crystal	space group	case	theory	result
rhombohedral In₄BSb₅	R3m	-	DFT-r2SCAN	lowest optical phonon at the zone centre (negative if imaginary) 26.58 cm⁻¹
orthorhombic NiSi	Pmmn	+3.38% shear strain between [001] and [010]	PET-OMat-S (machine-learned potential)	lowest optical phonon at the zone centre (negative if imaginary) 182.8 cm⁻¹
trigonal TiGe₃C₄	P3m1	-	DFT-PBEsol	lowest optical phonon at the zone centre (negative if imaginary) 97.69 cm⁻¹; mean electronic relative permittivity 10.65; lattice thermal conductivity across the c axis at 300 K 131.6 W/(m K); mean lattice thermal conductivity at 300 K with a single isotope of each element 211.2 W/(m K); long-wavelength refractive index (mean over directions) 3.263
rhombohedral In₃P₂	R3̄m	-	PET-OMAD-S (machine-learned potential)	lowest optical phonon at the zone centre (negative if imaginary) 59.17 cm⁻¹
hexagonal NaAgTe	P6₃/mmc	-	DFT-PBEsol	lowest optical phonon at the zone centre (negative if imaginary) -42.60 cm⁻¹
Mg5CdPt4Au2	I4/mmm	-	DFT-PBEsol	lowest optical phonon at the zone centre (negative if imaginary) 61.08 cm⁻¹
rhombohedral B₇N₂P₄As	R3m	-	DFT-r2SCAN	lowest optical phonon at the zone centre (negative if imaginary) 102.5 cm⁻¹
Cu7Si	Fm-3m	+0.5% uniaxial strain along [110]	DFT-PBEsol	lowest optical phonon at the zone centre (negative if imaginary) 86.06 cm⁻¹
trigonal Mo₂Ru	P3̄m1	-	DFT-HSE06	lowest optical phonon at the zone centre (negative if imaginary) -81.57 cm⁻¹
MgWCl6	R-3	-	DFT-r2SCAN	lowest optical phonon at the zone centre (negative if imaginary) 105.9 cm⁻¹
CsCl-type RhIn	-	-3% biaxial strain in the (001) plane, other dimensions held	HSE03	lowest optical phonon at the zone centre (negative if imaginary) 199.5 cm⁻¹
SrAg2Se2	P-3m1	-	optB88-vdW	lowest optical phonon at the zone centre (negative if imaginary) 48.97 cm⁻¹
monoclinic In₄BAs₂PSb₂	Cm	-	DFT-r2SCAN	lowest optical phonon at the zone centre (negative if imaginary) 38.62 cm⁻¹
monoclinic Co₂NiSi₃	C2/m	-	DFT-r2SCAN	lowest optical phonon at the zone centre (negative if imaginary) 180.4 cm⁻¹
orthorhombic Cd₂Ag₃	Immm	-	DFT-PBEsol	lowest optical phonon at the zone centre (negative if imaginary) 58.54 cm⁻¹
orthorhombic V₅Ir	Cmmm	-	DFT-HSE06	lowest optical phonon at the zone centre (negative if imaginary) 175.2 cm⁻¹